Simulation summary

Within B3LYP-D4/C-PCM, the first intermediate in the aqueous cleavage of the Si-O bond of SiF2-O in the ring SiF2O(SiH2O)4 (a cluster model of SiO2) by water (helped by H3PO4) (3 further explicit waters, etchant at 1 mol/L, associative path; at this point: adduct) is found to have an internuclear distance of the scissile Si–O bond to the leaving group of 1.688 Å. the first transition state in the aqueous cleavage of the Si-O bond of SiF3-OSi(CH3)3 (a cluster model of a silylated oxide or low-k film) by water (helped by H3PO4) (3 further explicit waters, etchant at 1 mol/L, associative path; at this point: Si-O forms) was studied in B3LYP-D4/C-PCM, where its internuclear distance of the scissile Si–O bond to the leaving group equals 1.613 Å, its imaginary frequency magnitude equals 156 cm^-1, its interatomic distance r(Si-O) for the developing bond equals 2.276 Å and its angle between the forming bond and the leaving-group bond equals 84 degrees. Within B3LYP-D4/C-PCM, the intermediate in the aqueous cleavage of the Si-O bond of Si(OSiH3)2F-OSiH3 (a cluster model of SiO2) by acid hydrolysis with H3O⁺ (3 further explicit waters, etchant at 1 mol/L, associative path; at this point: adduct) is found to have an internuclear distance of the scissile Si–O bond to the leaving group of 1.635 Å. Within B3LYP-D4/C-PCM, the first transition state in the aqueous cleavage of the Si-O bond of Si(OH)3-OH by acid hydrolysis with H3O⁺ (3 further explicit waters, etchant at 1 mol/L, associative path; at this point: Si-O forms and H transfer) is found to have an internuclear distance of the scissile Si–O bond to the leaving group of 1.769 Å, an imaginary frequency magnitude of 530 cm^-1, an interatomic distance r(Si-O) for the developing bond of 2.034 Å and an angle between the forming bond and the leaving-group bond of 176 degrees. Within B3LYP-D4/C-PCM, the third transition state in the aqueous cleavage of the Si-O bond of SiF3-OB(OH)2 (a cluster model of borosilicate glass) by HF2⁻ (3 further explicit waters, etchant at 1 mol/L, associative path; at this point: 2 H transfers) is found to have an internuclear distance of the scissile Si–O bond to the leaving group of 1.873 Å and an imaginary frequency magnitude of 618 cm^-1. the second transition state in the aqueous cleavage of the Si-O bond of Si(CH3)(OH)2-OSiH3 (a cluster model of a low-k organosilicate) by F⁻ with NH4⁺ (3 further explicit waters, etchant at 1 mol/L, its parts already together, associative path; at this point: Si-O breaks) was studied in B3LYP-D4/C-PCM, where its internuclear distance of the scissile Si–O bond to the leaving group equals 2.284 Å and its imaginary frequency magnitude equals 176 cm^-1. the third intermediate in the aqueous cleavage of the Si-O bond of SiF3-OAs(OH)2 (a cluster model of arsenic-doped oxide) by H3PO4 (3 further explicit waters, etchant at 1 mol/L, associative path; at this point: adduct) was studied in B3LYP-D4/C-PCM, where its internuclear distance of the scissile Si–O bond to the leaving group equals 1.865 Å. the first intermediate in the aqueous cleavage of the Si-O bond of SiF3-OSO2OH (a cluster model of SiO2 in sulfuric acid) by H3PO4 (3 further explicit waters, etchant at 1 mol/L, associative path; at this point: adduct) was studied in B3LYP-D4/C-PCM, where its internuclear distance of the scissile Si–O bond to the leaving group equals 1.845 Å. Within B3LYP-D4/C-PCM, the first transition state in the aqueous cleavage of the Si-O bond of Si(CH=CH2)(OH)2-OSiH3 (a cluster model of a low-k film or a silane's monolayer) by acid hydrolysis with H3O⁺ (3 further explicit waters, etchant at 1 mol/L, associative path; at this point: Si-O forms and 2 H transfers) is found to have an internuclear distance of the scissile Si–O bond to the leaving group of 1.827 Å, an imaginary frequency magnitude of 475 cm^-1, an interatomic distance r(Si-O) for the developing bond of 1.963 Å and an angle between the forming bond and the leaving-group bond of 176 degrees. the first intermediate in the aqueous cleavage of the Si-O bond of Si(OSiH3)(OH)2-OSiH3 (a cluster model of SiO2) by HF (3 further explicit waters, etchant at 1 mol/L, associative path; at this point: adduct) was studied in B3LYP-D4/C-PCM, where its internuclear distance of the scissile Si–O bond to the leaving group equals 1.668 Å, its silicon–fluorine distance in the new bond equals 1.746 Å and its angle between the newly formed bond and the leaving-group bond equals 90 degrees. the third transition state in the aqueous cleavage of the Si-O bond of Si(CH2SiH3)(OH)2-OSiH3 (a cluster model of a low-k film or a silane's monolayer) by HF with H3O⁺ (3 further explicit waters, etchant at 1 mol/L, its parts already together, associative path; at this point: H transfer) was studied in B3LYP-D4/C-PCM, where its internuclear distance of the scissile Si–O bond to the leaving group equals 1.827 Å and its imaginary frequency magnitude equals 345 cm^-1. the first transition state in the aqueous cleavage of the Si-O bond of Si(OSi(OH)3)2(OH)-OSi(OH)3 (a cluster model of SiO2) by HF2⁻ (3 further explicit waters, etchant at 1 mol/L, associative path; at this point: Si-F forms and H transfer) was studied in B3LYP-D4/C-PCM, where its internuclear distance of the scissile Si–O bond to the leaving group equals 1.644 Å, its imaginary frequency magnitude equals 160 cm^-1, its interatomic distance r(Si-F) for the developing bond equals 2.153 Å and its angle between the forming bond and the leaving-group bond equals 82 degrees. aqueous Si(OH)2(O⁻)-OSiH3 (before any attack on the bond shown by the dash) was studied in B3LYP-D4/C-PCM (remark: continuum solvation is poor at so high a charge), where its internuclear distance of the scissile Si–O bond to the leaving group equals 1.664 Å. Within B3LYP-D4/C-PCM, the first intermediate in the aqueous cleavage of the Si-O bond of SiF3-OSi(OSiH3)3 (a cluster model of SiO2) by acid hydrolysis with H3O⁺ (3 further explicit waters, etchant at 1 mol/L, associative path; at this point: adduct) is found to have an internuclear distance of the scissile Si–O bond to the leaving group of 1.627 Å. Within B3LYP-D4/C-PCM, the aqueous Si–O cleavage intermediate of Si(OSiH$_{3}$)$_{2}$(OH)-OSiH$_{3}$ (cluster model for SiO$_{2}$) with H$_{3}$PO$_{4}$ as the attacking reagent (3 further explicit waters, etchant at 1 mol/L, associative path; at this point: adduct) is found to have an internuclear distance of the scissile Si–O bond to the leaving group of 1.994 Å. Within B3LYP-D4/C-PCM, the first transition state in the aqueous cleavage of the Si-O bond of Si(OH)3-OSiH3 (a cluster model of SiO2) by HF with H3O⁺ (3 further explicit waters, etchant at 1 mol/L, its parts already together, associative path; at this point: Si-F forms and H transfer) is found to have an internuclear distance of the scissile Si–O bond to the leaving group of 1.666 Å, an imaginary frequency magnitude of 147 cm^-1, an interatomic distance r(Si-F) for the developing bond of 2.071 Å and an angle between the forming bond and the leaving-group bond of 178 degrees. the third transition state in the aqueous cleavage of the Si-O bond of Si(OSiH3)2(OH)-OSiH3 (a cluster model of SiO2) by HF2⁻ with NH4⁺ (3 further explicit waters, etchant at 1 mol/L, its parts already together, associative path; at this point: Si-O breaks) was studied in B3LYP-D4/C-PCM, where its internuclear distance of the scissile Si–O bond to the leaving group equals 2.217 Å and its imaginary frequency magnitude equals 101 cm^-1. the first transition state in the aqueous cleavage of the Si-O bond of Si(OH)3-OHf(OH)3 (a cluster model of a silicate of Hf) by acid hydrolysis with H3O⁺ (3 further explicit waters, etchant at 1 mol/L, associative path; at this point: Si-O forms) was studied in B3LYP-D4/C-PCM, where its internuclear distance of the scissile Si–O bond to the leaving group equals 1.693 Å, its imaginary frequency magnitude equals 149 cm^-1, its interatomic distance r(Si-O) for the developing bond equals 2.211 Å and its angle between the forming bond and the leaving-group bond equals 82 degrees. the third transition state in the aqueous cleavage of the Si-O bond of Si(OH)2F-OSiH3 (a cluster model of SiO2) by H2O2 (keeping its O-O bond) (3 further explicit waters, etchant at 1 mol/L, associative path; at this point: Si-O breaks) was studied in B3LYP-D4/C-PCM, where its internuclear distance of the scissile Si–O bond to the leaving group equals 2.305 Å and its imaginary frequency magnitude equals 143 cm^-1. the first intermediate in the aqueous cleavage of the Si-O bond of Si(OSi(OH)3)2(OH)-OSi(OH)3 (a cluster model of SiO2) by OH⁻ (3 further explicit waters, etchant at 1 mol/L, associative path; at this point: adduct) was studied in B3LYP-D4/C-PCM, where its internuclear distance of the scissile Si–O bond to the leaving group equals 1.655 Å. Within B3LYP-D4/C-PCM, the fourth transition state in the aqueous cleavage of the Si-O bond of SiF3-OH by H3PO4 (3 further explicit waters, etchant at 1 mol/L, associative path; at this point: Si-O breaks) is found to have an internuclear distance of the scissile Si–O bond to the leaving group of 3.094 Å and an imaginary frequency magnitude of 61 cm^-1. Within B3LYP-D4/C-PCM, the third transition state in the aqueous cleavage of the Si-O bond of Si(OSiH3)3-OH (a cluster model of SiO2) by F⁻ with NH4⁺ (3 further explicit waters, etchant at 1 mol/L, its parts already together, associative path; at this point: Si-O breaks) is found to have an internuclear distance of the scissile Si–O bond to the leaving group of 2.278 Å and an imaginary frequency magnitude of 133 cm^-1. TS1 for Si-O cleavage of Si(OH)$_{3}$-OSiH$_{3}$ (SiO$_{2}$ cluster model) by H$_{3}$PO$_{4}$ + H$_{3}$O⁺ in aqueous solution (3 further explicit waters, etchant at 1 mol/L, its parts already together, associative path; at this point: Si-O forms and 2 H transfers) was studied in B3LYP-D4/C-PCM, where its internuclear distance of the scissile Si–O bond to the leaving group equals 1.627 Å, its imaginary frequency magnitude equals 146 cm^-1, its interatomic distance r(Si-O) for the developing bond equals 2.149 Å and its angle between the forming bond and the leaving-group bond equals 86 degrees. Within B3LYP-D4/C-PCM, the second transition state in the aqueous cleavage of the Si-O bond of Si(OH)3-OSO2OH (a cluster model of SiO2 in sulfuric acid) by OH⁻ (3 further explicit waters, etchant at 1 mol/L, associative path; at this point: Si-O breaks and 2 H transfers) is found to have an internuclear distance of the scissile Si–O bond to the leaving group of 1.964 Å and an imaginary frequency magnitude of 428 cm^-1. the third transition state in the aqueous cleavage of the Si-O bond of SiF2-O in the ring SiF2O(SiH2O)3 (a cluster model of SiO2) by water (3 further explicit waters, in pure water, associative path; at this point: Si-O breaks and H transfer) was studied in B3LYP-D4/C-PCM, where its internuclear distance of the scissile Si–O bond to the leaving group equals 1.939 Å and its imaginary frequency magnitude equals 359 cm^-1. Within B3LYP-D4/C-PCM, the second intermediate in the aqueous cleavage of the Si-O bond of Si(OH)-O at a corner of the prism Si6O9, on the edge between its two triangles, whose other corners bear H (a cluster model of SiO2) by HF2⁻ (3 further explicit waters, etchant at 1 mol/L, associative path; at this point: adduct) is found to have an internuclear distance of the scissile Si–O bond to the leaving group of 1.861 Å. Within B3LYP-D4/C-PCM, the first transition state in the aqueous cleavage of the Si-O bond of Si(OH)2(O⁻)-OSiH3 (a cluster model of SiO2 in an alkali) by F⁻ (3 further explicit waters, etchant at 1 mol/L, associative path; at this point: Si-F forms) (remark: continuum solvation is poor at so high a charge) is found to have an internuclear distance of the scissile Si–O bond to the leaving group of 1.731 Å, an imaginary frequency magnitude of 177 cm^-1, an interatomic distance r(Si-F) for the developing bond of 2.078 Å and an angle between the forming bond and the leaving-group bond of 168 degrees. Within B3LYP-D4/C-PCM, the third transition state in the aqueous cleavage of the Si-O bond of Si(CH2SiH3)(OH)2-OSiH3 (a cluster model of a low-k film or a silane's monolayer) by HF2⁻ (3 further explicit waters, etchant at 1 mol/L, associative path; at this point: Si-O breaks and H transfer) is found to have an internuclear distance of the scissile Si–O bond to the leaving group of 2.319 Å and an imaginary frequency magnitude of 122 cm^-1. the first transition state in the aqueous cleavage of the Si-O bond of Si(CH3)3-OSiH3 (a cluster model of a low-k organosilicate) by F⁻ (3 further explicit waters, etchant at 1 mol/L, associative path; at this point: Si-F forms) was studied in B3LYP-D4/C-PCM, where its internuclear distance of the scissile Si–O bond to the leaving group equals 1.771 Å, its imaginary frequency magnitude equals 114 cm^-1, its interatomic distance r(Si-F) for the developing bond equals 2.283 Å and its angle between the forming bond and the leaving-group bond equals 173 degrees. the third transition state in the aqueous cleavage of the Si-O bond of Si(OH)F2-OH by HF2⁻ (3 further explicit waters, etchant at 1 mol/L, associative path; at this point: Si-O breaks and H transfer) was studied in B3LYP-D4/C-PCM, where its internuclear distance of the scissile Si–O bond to the leaving group equals 2.516 Å and its imaginary frequency magnitude equals 88 cm^-1. Within B3LYP-D4/C-PCM, the first transition state in the wet etching of SiO$_{2}$ by F⁻(aq), modeled as Si-O bond breaking in the Si(OH)$_{3}$-OSiH$_{3}$ cluster (1 further explicit water, etchant at 1 mol/L, associative path; at this point: Si-F forms) is found to have an internuclear distance of the scissile Si–O bond to the leaving group of 1.669 Å, an imaginary frequency magnitude of 168 cm^-1, an interatomic distance r(Si-F) for the developing bond of 2.224 Å and an angle between the forming bond and the leaving-group bond of 176 degrees. Within B3LYP-D4/C-PCM, the third transition state in the aqueous cleavage of the Si-O bond of Si(OH)2F-OSiH3 (a cluster model of SiO2) by water (helped by H3PO4) (3 further explicit waters, etchant at 1 mol/L, associative path; at this point: H transfer) is found to have an internuclear distance of the scissile Si–O bond to the leaving group of 1.840 Å and an imaginary frequency magnitude of 594 cm^-1.